First-principles data

When neutral interstitial Sb in ordered In0.25Ga0.5Al0.25Sb (R3m) (vs. pure elements, 32 atoms/cell) is calculated with PET-MAD-S 1.6 (machine-learned potential), the formation enthalpy is 2.98 eV.

When rock-salt FRb (Fm-3m) is calculated with HSE06@PBE, the theoretical largest E_g near the Fermi energy is 7.766 eV and the theoretical E_gap (HOMO-LUMO) is 7.766 eV. As measured, it has a band gap of 10.3 eV (NaCl structure).

When ordered Sn0.5Si0.5O2 (010) (Cmmm) (6.5 Å slab) is calculated with RPBE, the EA is 5.74 eV.

We ran PBE on the (001) surface of rock-salt ZrC (Fm-3m) (7.1 Å film) and found that its surface energy γ is 1.61 J/m^2. When ZrC (Fm-3m) is measured, the mean surface energy is 0.9 J/m².